DFT results

Au3Al3Se5S (Cm)
functional: MACE-MPA-0 (machine-learned potential)
VRH shear modulus G: 19.91 GPa
aggregate Young's modulus Y (VRH): 54.07 GPa
largest normal-mode wavenumber at the simulation cell's Brillouin-zone center: 369.9 cm-1
AuAlS2–AuAlSe2 mixing energy (R-3m endmembers as reference): 3.651 meV atom⁻¹
Poisson's ratio from the Hill-averaged bulk and shear moduli: 0.358
polycrystalline P-wave velocity: 3.678 km s⁻¹

Al2Mo3C (P4_132, cubic), Zr replacing Mo (Zr_Mo), 1 in 12
functional: WC
DOS near EF (about ±0.4 eV): 0.602 states/eV per atom

AuNbHf (P4/nmm, tetragonal), (100)-oriented surface, 8.5 Å film
functional: HSE06 hybrid DFT
work function φ: 3.7 eV

Mg3Ge2 (P4_32_12, tetragonal)
functional: MACE-MPA-0 (machine-learned potential)
remark: doubtful: it relaxed to a cell whose proportions differ from the given one's by over 8%
minimum optical phonon frequency ω_min at the Γ point (imaginary modes negative): 45.64 cm-1

ScHf3Zr2 (P-62m), neutral Zr-on-Sc antisite, 48-atom cell
functional: MS-PBEl
DOS near EF (about ±0.4 eV): 0.863 states/eV per atom

TiCoNi4Al4 (P1)
functional: BEEF-vdW
DOS near EF (about ±0.4 eV): 0.565 states/eV per atom

Al4Cu3Ru (P4/mmm, tetragonal), neutral Cu vacancy (V_Cu) (site 2 of 3), 32-atom cell
functional: TM
DOS near EF (about ±0.4 eV): 0.351 states/eV per atom

lithium scandium tetrafluoride (LiScF4) (I4_1/a, tetragonal)
functional: PET-MAD-S 1.6+D3(BJ) (machine-learned potential)
formation energy from the elements: -4.0 eV per atom

MnNb4Ta3 (P4/mmm, tetragonal), (110)-oriented surface, 6.8 Å film
functional: r2SCAN meta-GGA
computed energy band gap: 0.0 eV

Fe2SrNAs (Cmcm, orthorhombic)
functional: DFT (PBEsol)
θD^el: 481.4 K

Al2AgAu2Ca (P-3m1, trigonal), (11-20)-oriented surface, 11.1 Å film
functional: rMS-RPBEl
work function φ: 4.1 eV

SnPdHf (P6_3mc, hexagonal), Mo replacing Hf (Mo_Hf), 1 in 12
functional: r2SCAN meta-GGA
substitution energy: 2.8 eV